First-principles data

Calculations on a Zn atom (neighbours O at 1.91, 1.97 and 1.99 Å; nearest metal In at 3.00 Å; 1.96 Å from the defect) at an O vacancy holding one H (charge 0; as H on metal; the missing O was bonded to 1 In, 1 Ga and 1 Zn; nearest metals In at 1.8 Å, Zn at 2.0 Å, Ga at 2.3 Å, In at 3.7 Å and Zn at 4.1 Å) in low-density amorphous InGaZnO4 (4.75 g/cm³) with r2SCAN meta-GGA (remark: a learned potential made the glass; this form is never the stable one in HSE06) yield a l = 0 component of the spin population in the atom's PAW augmentation sphere of 0.018 electrons, a p-electron spin moment of the atom within its PAW sphere of 0.025 electrons and a spin-up minus spin-down d occupation in the atom's PAW sphere of 0.009 electrons. Calculations on an H atom (neighbours Zn at 1.77 Å (which has 4 O), Zn at 2.02 Å (4 O), In at 2.41 Å (5 O); nearest O at 2.36 and 2.50 Å) at interstitial H (charge 0; as H on metal; nearest metals Zn at 1.8 Å, Zn at 2.0 Å, In at 2.4 Å, Zn at 2.6 Å and In at 3.0 Å) in In-Ga-Zn oxide (amorphous, 1:1:4 metal atomic ratio) with LAK on r2SCAN geometries (remark: a learned potential made the glass; the structure isn't a minimum in HSE06; this form is never the stable one in HSE06) yield a l = 0 component of the spin population in the atom's PAW augmentation sphere of 0.147 electrons.